Calculated properties

## wurtzite GaN, Be dopant on a Ga site next to a Mg dopant on a Ga site, charge -1, spin 1/2, about C1 symmetry, nucleus: Ga with 4 N at 1.94 to 1.96 Å, 3.44 Å from the atom with the most spin
DD-PBE0 on HSE06 geometries results
remark: the sign means little, as η is near 1
⁶⁹Ga quadrupolar coupling constant CQ: -5.94 MHz